Computed values

* ordered PbZr0.5Ti0.5O3 (R3m, No. 160), Al_Ti, under the most favourable growth conditions for the dopant, Δμ_Al = -6.62 eV and Δμ_Ti = -8.05 eV relative to the elemental phases: r2SCAN with HSE06 band edges (remark: not checked against measurements) defect formation energy at the valence band maximum (q = +1) 1.59 eV
* amorphous oxide of In and Ga in the atomic ratio 1:2, O atom (neighbours Ga at 1.80 Å (which has 4 O), Ga at 1.92 Å (4 O), In at 2.22 Å (6 O); 3.12 Å from the defect) at an O vacancy (charge 0; the missing O was bonded to 3 Ga; nearest metals Ga at 1.5 Å, Ga at 1.6 Å, Ga at 2.6 Å, In at 3.1 Å and Ga at 3.4 Å), spectrum broadened by 1 eV, photon energies calibrated using the experimental ZnO peak: LAK with a full core hole on r2SCAN geometries (remark: not checked against measurements; a learned potential made the glass) σ_peak (O K-edge absorption, 1st of 3 peaks) 1.19 Mb, σ_abs at O K-edge peak 2 of 3 0.80 Mb, O K-edge XANES peak cross-section (peak 3 of 3) 0.45 Mb